Calculated properties

We ran r2SCAN on interstitial H near the interface of SiO2 on Si(001) (model 2) (0.1 Å into the Si from interface 1, bonded to 2 Si at charge +1, bonded to 1 Si at charge -1) (remark: one site in one model; a metastable level in HSE06; includes a wider rearrangement of the stack; its rebonding leaves an atom further out short of a bond; its depth differs with its charge; the same calculation in HSE06 missed its lab check) and found that its Et − Ev (+1/0), Si is 0.59 eV.